According to PET-OMat-S (machine-learned potential), orthorhombic Pb2GeMgTe4 in Cmmm, no. 65 has a formation energy of -0.36 eV/atom.
According to LDA, orthorhombic GaSbO4 (gallium antimonate) in Pnc2, no. 30 has a theoretical smallest direct gap of 1.347 eV.